Simulation summary

We ran GGA-PBE on cubic double perovskite barium magnesium tungstate (-3% [001] uniaxial strain) and found that its lowest Γ-point phonon frequency excluding acoustic modes (imaginary reported as negative) is 104.0 cm^-1, its relative permittivity ε_r (electronic contribution, averaged over directions) is 4.518, its mean long-wavelength refractive index is 2.126 and its Δn (n_e − n_o) is -0.009.
We ran MACE-MPA-0 (machine-learned potential) on Cs2AuCuO2 (space group No. 12) and found that its lowest Γ-point phonon frequency excluding acoustic modes (imaginary reported as negative) is 37.38 cm^-1.
When Ta3Si5 (space group No. 123) is calculated with PET-OMat-S (machine-learned potential), the lowest Γ-point phonon frequency excluding acoustic modes (imaginary reported as negative) is -64.41 cm^-1.
When BaFeSTe (space group Pmm2) is calculated with PET-OMat-S (machine-learned potential) (remark: doubtful: it relaxed to a cell whose proportions differ from the given one's by over 8%), the lowest Γ-point phonon frequency excluding acoustic modes (imaginary reported as negative) is -104.8 cm^-1.